Calculations on a C vacancy with added 3 H near the interface of SiO2 on the polar faces of 4H-SiC (depth 3.8 Å in the 4H-SiC, SiO2 on Si-face (0001), interface 1) with HISS (remark: one site in one model; not checked against measurements) yield a binding energy (positive if bound) relative to 3 free H atoms (Fermi level at the CBM of 4H-SiC) of 6.84 eV. With HSE06 hybrid DFT, we obtain for a Ge vacancy with added 3 H near the interface of pseudomorphic Si0.5Ge0.5 on Si(001) (3.5 Å into the Si0.5Ge0.5 from interface 1) (remark: one site in one model; a nearby site is lower; a lower state of another sort isn't counted; not checked against measurements) a binding energy (positive if bound) relative to 3 free H atoms (charge 0 before and after) of 8.21 eV and a binding energy (positive if bound) relative to 3 free H atoms (Fermi level at the VBM of Si0.5Ge0.5) of 8.21 eV.